Calculated properties

According to transition-state theory on RPBE with r2SCAN+rVV10's prefactor, a single Pd adatom at a close-packed step of Al(100) (remark: the same calculation in r2SCAN+rVV10 missed its lab check on barriers; the prefactor is assumed, and may be tenfold off) has a rate constant k(25 °C) per path for descent of the step by the exchange mechanism of 67000 s⁻¹, a rate constant k(100 °C) per path for descent of the step by the exchange mechanism of 2.3e+06 s⁻¹, a rate constant k(250 °C) per path for descent of the step by the exchange mechanism of 1.3e+08 s⁻¹ and a rate constant k(400 °C) per path for descent of the step by the exchange mechanism of 1.3e+09 s⁻¹.